First-principles data

Task: estimate the r²SCAN result for Hf2Zr2PtCu (Pm).
Answer: DOS within ~0.4 eV of EF 0.659 states/eV per atom and E_mix (ref. Hf4PtCu and Zr4PtCu, both Cmmm) 4.204 meV/atom

Task: estimate the mBEEF result for TiNb6Ga (Amm2).
Answer: DOS within ~0.4 eV of EF 1.017 states/eV per atom

Task: estimate the HSE06 result for Mg substituting for Ti in B11 TiAg (P4/nmm) (1 in 16).
Answer: DOS within ~0.4 eV of EF 0.339 states/eV per atom

Task: estimate the HSE06 result for Al replacing B (site 1 of 3) in NbVMo2B4 (Amm2) (1 in 12).
Answer: DOS within ~0.4 eV of EF 0.338 states/eV per atom

Q: What does HSE06 give for TiAgZnIn (P4mm)?
A: The DOS within ~0.4 eV of EF is 0.416 states/eV per atom.

Task: estimate the r²SCAN+rVV10 result for Sr2Mg5In3 (P-4m2) (remark: doubtful).
Answer: DOS within ~0.4 eV of EF 0.472 states/eV per atom

Task: estimate the PBEsol result for Sb replacing Sn in Sn2Si3C2Ge3 (C2) (1 in 6).
Answer: DOS within ~0.4 eV of EF 0.124 states/eV per atom

Q: What does r²SCAN give for Fe replacing Rh in Hf2RuRh (Fm-3m) (1 in 8) (remark: doubtful)?
A: The DOS within ~0.4 eV of EF is 0.629 states/eV per atom, the net magnetic moment of the simulation cell (spin only) is 2.214 μB and the maximum local spin moment is 1.886 μB.

Task: estimate the HSE06 result for a neutral Yb vacancy in YbCu4In (F-43m) (24-atom cell) (remark: doubtful).
Answer: DOS within ~0.4 eV of EF 0.391 states/eV per atom

Q: What does HSE06 give for CoNiB2 (Pmc21)?
A: The DOS within ~0.4 eV of EF is 0.351 states/eV per atom, the Hill shear modulus is 137.1 GPa, the Hill Young's modulus EH is 358.1 GPa, the highest Γ-point phonon frequency of the simulation cell is 774.2 cm-1, the Poisson's ratio νH in the Hill approximation is 0.306 and the polycrystalline longitudinal elastic wave velocity vl is 8.055 km s⁻¹.

Task: estimate the r²SCAN+D3(BJ)-ATM result for Ag2Zn8Ga (C2/m).
Answer: DOS within ~0.4 eV of EF 0.265 states/eV per atom

Q: What does MS0 give for Rh replacing W in WAl12 (Im-3) (1 in 4) (remark: doubtful)?
A: The DOS within ~0.4 eV of EF is 0.275 states/eV per atom.